DFT results

Formula; Space group; Functional; Energy separation ΔE to the next valence band [eV]
LaAcBiN; P4/nmm; r2SCAN+rVV10; 0.02